{"compound": "c-Si", "system": "Sn at a substitutional site complexed with S at a substitutional site, spin-polarized, total moment 1 μB at charge state +1 and 0 μB at charge state 0", "method": "HISS", "remark": "such values missed their lab check", "emission width at 0 K (electron capture at charge +1) [eV]": 0.05, "emission width at 0 K (hole capture at charge 0) [eV]": 0.06}
{"compound": "adatom of carbon on the (101̄0)-oriented ruthenium surface", "system": "most favorable site, 1.4 C atoms nm⁻²", "method": "RPBE on rescaled rev-vdW-DF2 geometries", "remark": "the same calculation in rev-vdW-DF2 missed its lab check on pure metals", "adsorption energy (C taken from gaseous CH4 minus 2 H2, negative if exothermic) [eV]": 1.78}
{"compound": "•O≡Hf3 center near the interface of a-HfO₂ with single-layer WS₂", "system": "1.4 Å into the amorphous HfO2 from interface 2, total charge 0, reaction: O-H + H′2 → O-H′ + HH′", "method": "r2SCAN+rVV10", "remark": "one path at one site in one model; not checked against measurements", "reaction energy (final less initial state) [eV]": 0.00}
{"compound": "zircon-type O₄SiZr", "system": "N substitutional on O, charge 0, spin 1/2, about Cs symmetry, nucleus: Si with 3 O at 1.62 Å and 1 N at 1.71 Å, 1.71 Å from the atom with the most spin", "method": "r2SCAN on HSE06 geometries", "remark": "the isotropic part lacks core polarization", "isotropic ²⁹Si hyperfine coupling a [MHz]": 35.5, "axial ²⁹Si hyperfine coupling b (A∥ = a + 2b) [MHz]": 0.93}
{"compound": "the reaction BH2Cl* → BH2* + Cl* on Mo(110)", "method": "harmonic transition-state theory on RPBE//rev-vdW-DF2", "remark": "the saddle has no imaginary mode on a rigid slab", "log10 of the forward rate constant in s⁻¹ (200 °C)": 10.9, "log10 of the forward rate constant in s⁻¹ (300 °C)": 11.3, "log10 of the forward rate constant in s⁻¹ (400 °C)": 11.5, "log10 of the backward rate constant in s⁻¹ (300 °C, per site at unit coverages)": 3.3, "log10 of the reaction probability per collision from the gas (300 °C)": 0.0}
{"compound": "AlBr dissociation step on Al-terminated Al₃Ti(110) (AlBr(a) → Al(a) + Br(a))", "method": "RPBE//rev-vdW-DF2", "activation barrier from the adsorbed reactant [eV]": 0.66, "energy of the transition state relative to the gas-phase reactant [eV]": -1.14}
{"compound": "polar orthorhombic (Pca21) Hf0.5Zr0.5O2", "system": "(001) film at +2% biaxial strain, one quasi-random Hf16Zr16O64 cell, single domain, axis 1 the long one and 3 along the polarization as counted from fluorite", "method": "r2SCAN", "remark": "not checked against measurements", "elastic constant C44 [GPa]": 86, "elastic constant C55 [GPa]": 65, "elastic constant C66 [GPa]": 102}
{"compound": "fluorinated m-HfO₂(1̄11) with 18.3 F/nm²", "system": "ligand transfer F* + AlCl(CH3)2 → CH3* + AlFCl(CH3), which hands CH3 to a top Hf atom (originally bonded to 5 F and 3 O; already with 1 CH3 in place of as many F), 1.31 nm^2 surface supercell", "method": "transition-state theory on RPBE//r2SCAN+rVV10", "remark": "r2SCAN+rVV10 missed its lab check on barriers; a higher saddle may lie on the way; a lower path may exist; a surface atom is also pulled from its site; the barrier may be largely the molecule's release from another site; the products lie above the transition state; the starting surface has a lower form; the surface is metastable, as it has a lower form; this method's largest rise lies between other states", "log10 of the rate of crossing the barrier in s⁻¹ (from the gas at 1 Torr, per free site, 250 °C)": -2.5, "log10 of the rate of crossing the barrier in s⁻¹ (from the gas at 1 Torr, per free site, 350 °C)": -2.2}